Simulation summary

Formula & System & Functional & Remark & ⁶⁷Zn NQCC (C_Q) [MHz] & Asymmetry ηQ of the quadrupole coupling tensor \\
\hline
non-crystalline InGaZnO4 formed by cooling at 3 kelvin per picosecond & Zn atom (bonded to 4 O; 3.23 Å from the defect) at an O vacancy holding one H (charge -1; as H on metal; the missing O was bonded to 3 In; nearest metals In at 1.6 Å, In at 2.1 Å, In at 2.2 Å, Ga at 2.9 Å and Ga at 3.5 Å) & DFT (r2SCAN) & such values missed their lab check; a learned potential made the glass; metals trap two of the electrons, and in HSE06 such forms are almost never as stable as charge +1 & -26.8 & 0.51 \\